[r2SCAN+rVV10] NaInSi2O6 pyroxene, (11-1) facet: VBM depth below vacuum = 6.5 eV
[r²SCAN] ilmenite-type lithium metaniobate (R-3), (0001) facet: VBM depth below vacuum = 7.0 eV
[r2SCAN+rVV10] Cs2HgSbBr6 (Fm-3m), (111) facet: VBM depth below vacuum = 5.8 eV
[r2SCAN+rVV10] SrGa2S4 (Cccm), (011) surface: VBM depth below vacuum = 6.7 eV
[r²SCAN] Sc2GeTe4 (C2/m), (100) facet: VBM depth below vacuum = 5.0 eV
[r2SCAN+rVV10] SmBi3S6 (P2_1/m), (101) facet (remark: 4f levels left out): VBM depth below vacuum = 6.0 eV
[r²SCAN] SrSiTeO6 (P312), (2-1-12) facet: VBM depth below vacuum = 6.5 eV
[r²SCAN] Zn2SnGeN4 (Pc), (010) facet: VBM depth below vacuum = 5.6 eV
[r2SCAN+rVV10] MgZn2Se3 (Cmc2_1), (100) facet: VBM depth below vacuum = 6.4 eV
[r²SCAN] Y3InS6 (Cmc2_1), (110) facet: VBM depth below vacuum = 6.0 eV
[r2SCAN+rVV10] Cs2Cd2S3 (C2/m), (001) facet: VBM depth below vacuum = 3.3 eV
[r2SCAN+rVV10] tetraphosphorus trisulfide (Pnma), (101) facet: VBM depth below vacuum = 6.2 eV
[r2SCAN+rVV10] SrY2Se4 (Pnma), (100) facet: VBM depth below vacuum = 5.1 eV
[r2SCAN+rVV10] Pb4La2O7 (P-1), (001) facet: VBM depth below vacuum = 4.9 eV